crystal & space group & functional & avg. Im ε_inter for λ from 800 to 2500 nm \\
\hline
CmAuAl4Ge2 & #166 & r2SCAN meta-GGA & 15 \\